Formula, Case, Functional, Remark, Result
freestanding nanosheet of polar Pmn2_1-phase HfO2 with (011) faces and 2 cation layers, "surfaces labeled by the direction of P in the as-cut film, nothing adsorbed, axes of the 3.4 × 5.1 × 3.8 Å cell", LDA on r2SCAN+rVV10 geometries, "not checked against measurements; the film left that phase as it relaxed, and what it became depends on the search", "surface excess energy per unit area relative to the parent crystal, averaged over both sides 1.274 J m-2; energy with respect to the bulk monoclinic (P21/c) phase 964.8 meV per cation; vacuum level (VL) offset of the +P face with respect to the −P face 0.00 eV"
"freestanding (011)-oriented ZrO2 thin film 8 cation layers thick, cut from the ferroelectric orthorhombic Pca2_1 phase", "polar axis along c, each face with 3 extra O in peroxide form per 38 Å² surface cell", r2SCAN on r2SCAN+rVV10 geometries, not checked against measurements; includes the effect of the field from its faces' net charge, "slab energy in excess of the bulk crystal and free O2 at 0 K, divided by the total area of both surfaces 2.262 J m-2; relative energy (references: bulk monoclinic P21/c and free O2, 0 K) 717.5 meV per cation"
a free-standing (111) film of 3 cation layers cut from polar orthorhombic (Pca21) Hf0.5Zr0.5O2, "polar axis c, Hf and Zr in alternate planes, bare", LDA on r2SCAN+rVV10 geometries, not checked against measurements; includes the effect of the field from its faces' net charge, "surface excess energy per unit area relative to the parent crystal, averaged over both sides 1.517 J m-2; energy with respect to the bulk monoclinic (P21/c) phase 759.4 meV per cation"